Computed values

Within r²SCAN, a (0001) slab of Zr$_{6}$O (P$\bar{3}$1m) is found to have a surface formation energy of 1.7 J/m2. Dy$_{2}$AlS (Cmcm) was studied in HSE06 (remark: 4f levels left out), where its theoretical bandgap energy equals 0.0 eV. Within r²SCAN, Ba$_{2}$Al$_{2}$I (P6$_{3}$/mmc) is found to have a D$_{calc}$ of 4.12 g/cc, a formation energy with respect to competing phases of -70 meV per atom, a cohesive energy E$_{c}$ of 3.41 eV/atom and a DOS at E$_{F}$ of 0.45 per eV per atom. V$_{2}$AlSe (P6$_{3}$/mmc) (ISPIN = 1) was studied in r²SCAN, where its mean atomic volume equals 15 Å³/atom. Within r²SCAN, La$_{3}$Pt$_{4}$In$_{7}$ (C2/m) is found to have a D$_{calc}$ of 10.24 g/cc, a formation energy with respect to competing phases of 10 meV per atom, a cohesive energy E$_{c}$ of 4.55 eV/atom and a DOS at E$_{F}$ of 0.49 per eV per atom. Within the study of adsorption in HSE06 (starting from r2SCAN's structures), a (010) slab of ZnSiO$_{3}$ (Cmme) is found to have a HSE06 adsorption energy of OH of 2.33 eV. Y$_{2}$SiTe (I4$_{1}$/amd) was studied in r2SCAN+rVV10, where its bulk elastic modulus equals 66 GPa. Bi$_{3}$O$_{2}$Te$_{3}$ (I4/mmm) was studied in r2SCAN+rVV10, where its net magnetic moment μ equals 0.0 Bohr magnetons per atom. Within r²SCAN, a (001) slab of Pu$_{2}$Tl$_{3}$ (I4/mmm) is found to have a surface formation energy of 0.7 J/m2. A (010) slab of Cs$_{10}$BiAsS$_{8}$Cl$_{4}$ (Imm2) was studied in r²SCAN, where its surface formation energy equals 0.2 J/m2. The (010) surface of HfTa5C5 (C2/m) was studied in BEEF-vdW, on RPBE's structures, where its BEEF-vdW hydrogen adsorption energy E$_{ads}$ equals -0.34 eV. Ca$_{6}$ZrO$_{8}$ (Fm$\bar{3}$m) was studied in r2SCAN0, where its net magnetic moment μ equals 0.0 Bohr magnetons per atom. Mn replacing vanadium (Mn$_{\mathrm{V}}$) in V$_{2}$O$_{5}$ (C2/m) was studied in r2SCAN+rVV10, against HSE06's band edges, where its donor ionization energy equals 1.85 eV, its acceptor ionisation energy (E$_{A}$ − E$_{V}$) equals 2.34 eV, its ionization energy of the deepest defect level, measured from the nearer band edge equals 1.28 eV, its defect-related photoluminescence (PL) peak energy equals 1.26 eV and its defect capture barrier E$_{b}$ (classical) equals 0.66 eV. Within GGA-PBEsol, Pr$_{2}$CuGa$_{3}$ (P3m1) is found to have an enthalpy of formation of -0.6 eV/atom. Zn$_{3}$WO$_{6}$ (R3) was studied in r²SCAN, where its bulk elastic modulus equals 142 GPa. The (10-12) surface of Mn4FeGe3 (P-31m) (slab: large) was studied in r²SCAN, where its sulfur adsorption energy calculated with the r²SCAN functional equals -1.73 eV.